Computed values

crystal & space group & case & functional & remark & result \\
\hline
FeB3 & P21/m & - & r2SCAN & - & volumetric mass density 5.05 g/cm3; E$_{compound}$ − E$_{competing}$ phases 54 meV per atom; E$_{coh}$ 5.89 eV/atom; density of states at the Fermi level 0.03 per eV per atom \\
ScTa2C3 & Immm & (130) surface & r2SCAN & - & surface energy σ 1.64 J/m2 \\
CsPt3O6 & Cmcm & - & r2SCAN & - & theoretical minimum vertical gap between the valence and conduction bands 0.56 eV \\
TlRh$_{2}$O$_{4}$ & P2$_{1}$/m & (001) slab & r2SCAN & - & r2SCAN-calculated oxygen adsorption energy ΔE_O 3.50 eV \\
La2Cu2Ge2NH & P-4m2 & - & r2SCAN & - & formation energy -0.69 eV/atom \\
Co$_{8}$Ge$_{3}$As$_{5}$ & Pm & - & r2SCAN & - & shear modulus 104 GPa; tensile modulus 260 GPa \\
Sr$_{5}$Ca$_{3}$Nb$_{8}$Si$_{4}$O$_{28}$ & P1 & - & r2SCAN & - & net magnetization 0.00 μ_B/atom \\
Al$_{4}$Nb$_{3}$O$_{14}$ & P-1 & - & r2SCAN & - & V/N 10.2 Å^3/atom \\
V2W2O11 & P-1 & - & r²SCAN+D4 & - & volumetric mass density 5.28 g/cm3; E$_{compound}$ − E$_{competing}$ phases 40 meV per atom \\
La$_{3}$BiO$_{3}$ & P4$_{2}$/mnm & (100) slab & r2SCAN & - & VBM depth below vacuum 2.09 eV \\
Ir4Si3As2Te3 & C2 & - & DD-r²SCANH with spin-orbit coupling & - & difference between the lowest direct and fundamental band gaps (E$_{dir}$ − E$_{g}$) in DD-r2SCANH 0.12 eV \\
HgBe$_{3}$Te$_{4}$ & P-4m2 & H interstitial defect & r²SCAN+rVV10, against HSE06's band edges & - & depth ΔE of the deepest defect level from the closer of E$_{c}$ and E$_{v}$ 0.51 eV; donor ionization energy 1.09 eV; acceptor transition level relative to the valence band maximum 0.51 eV; E$_{f}$(H_i⁺, E$_{F}$ = E$_{VBM}$) 1.33 eV \\
Pt$_{2}$PbTe & Pmmn & - & r2SCAN & - & net magnetization 0.00 μ_B/atom \\
TiNb$_{15}$Co$_{16}$Ge$_{12}$Si$_{4}$ & I-43m & (211) slab, nonmagnetic calculation & r2SCAN & - & surface energy σ 2.67 J/m2 \\
KBa$_{7}$Fe$_{4}$S$_{16}$ & Pm & - & r²SCAN+rVV10 & - & V/N 25.4 Å^3/atom \\
MoSiO$_{5}$ & P2$_{1}$2$_{1}$2$_{1}$ & - & r²SCAN+U+rVV10 & - & V/N 13.8 Å^3/atom \\
In$_{2}$GaAs$_{3}$ & Imm2 & - & HSE06 & - & theoretical band-gap energy 0.53 eV \\
RbTlSn$_{2}$O$_{3}$ & P2$_{1}$3 & - & an optimally tuned hybrid with spin-orbit coupling & - & theoretical band-gap energy 2.70 eV \\
Tl$_{2}$Cd$_{5}$Te$_{8}$ & I-4m2 & (101) slab & r²SCAN+rVV10 & may be polar & surface energy σ 0.42 J/m2 \\
LiAg$_{3}$Ta$_{4}$O$_{12}$ & R3 & neutral O vacancy, under oxygen-rich conditions & r2SCAN & - & formation energy E$_{f}$ 4.87 eV \\
(COS)(CO$_{2}$)$_{5}$ & P2$_{1}$ & N incorporated on the O sublattice & the study of a defect (r²SCAN+rVV10, along one configuration coordinate) & - & room-temperature linewidth of the acceptor emission band 0.42 eV; defect Huang-Rhys factor S 5.0 \\
Li$_{2}$HfZrCo$_{2}$Si$_{2}$ & P-4m2 & - & r2SCAN & - & formation energy -0.54 eV/atom \\
Ba$_{3}$Ir$_{2}$O$_{9}$ & R-3c & (11-20) slab & r2SCAN & - & surface energy σ 0.64 J/m2 \\
bismuth pyrotitanate & Ima2 & - & r2SCAN & - & volumetric mass density 7.25 g/cm3; E$_{compound}$ − E$_{competing}$ phases 18 meV per atom; E$_{coh}$ 5.49 eV/atom \\